crystal, system, theory, remark, quadrupole interaction constant C_Q of the ⁷¹Ga nucleus [MHz], EFG tensor asymmetry
non-crystalline In–Ga–Zn oxide with [In]:[Ga]:[Zn] = 2:3:1, "Ga atom (bonded to 4 O; 3.39 Å from the defect) at interstitial H (charge -1; as a hydroxyl; nearest metals Ga at 2.5 Å, In at 2.6 Å, In at 2.7 Å, In at 3.0 Å and In at 3.2 Å)", r2SCAN meta-GGA, "such values missed their lab check; a learned potential made the glass; it may ionize in a larger cell; metals trap two of the electrons, and in HSE06 such forms are almost never as stable as charge +1", -18.4, 0.27